First-principles data

- amine-functionalized monoclinic HfO2(001) bearing 3.8 bridging NH2 and 3.8 bridging OH groups per square nanometer, reaction N-H* + MoCl5 → N-MoCl4* + HCl, 1.06 nm² cell: rev-vdW-DF2//r²SCAN+rVV10 (remark: r2SCAN+rVV10 missed its lab check on barriers; other bonds change too; the adsorbed molecule has a nearly broken bond; the slab has a lower form) barrier height measured from the adsorbed state 0.91 eV
- bare TiN(100), Mo(CO)6 adsorbed on a full inhibitor layer of ethanethiol (bound by EtSH → C2H5S* + ½ H2; 5.0 per nm²), 1.78 nm² cell: transition-state theory on r²SCAN+rVV10 (remark: not checked against measurements; its electronic state is in doubt; with estimated vibrations) common logarithm of k_des in s⁻¹ for the molecularly adsorbed species leaving intact at 150 °C 12.8